First-principles data

| Formula | Case | Method | Remark | Result |
|---|---|---|---|---|
| Nb_6 on unpassivated Ge(100) p(2×2) (buckled-dimer reconstruction) | most stable structure located, not reacted with the substrate | HSE06+D3(BJ)//r²SCAN+rVV10 | the same calculation in r2SCAN+rVV10 missed its lab check; may include a change of the surface itself; an atom lies within the surface; a larger cell may hold a lower, longer shape; rests on an intact structure that is metastable against reacting with the surface | binding energy per atom relative to isolated adatoms (positive = bound) 0.36 eV; energy released per atom on forming the adsorbed cluster from free gas-phase atoms (positive if exothermic) 5.89 eV; reaction energy for dissociation into adsorbed fragments of 4 and 2 atoms 0.09 eV |
| supported Zn_3 cluster on bare θ-TaN(0001), Ta-terminated | most stable structure located, not reacted with the substrate | PBEsol | the same calculation in r2SCAN+rVV10 missed its lab check | binding energy per atom relative to isolated adatoms (positive = bound) -0.01 eV; E$_{detach}$ (one atom to an isolated adatom) 0.03 eV; energy per atom relative to the bulk metal -0.48 eV; energy released per atom on forming the adsorbed cluster from free gas-phase atoms (positive if exothermic) 2.06 eV |
| Ta_3/H:Si(100)-(2×1), each dimer atom singly H-capped | lowest-energy configuration found, surface reaction allowed | rev-vdW-DF2 | the same calculation in r2SCAN+rVV10 missed its lab check; an atom lies within the surface; includes the cost of raising sunken adatoms to the surface; it reacts with the surface, and a lower structure may well be missing | binding energy per atom relative to isolated adatoms (positive = bound) 1.33 eV |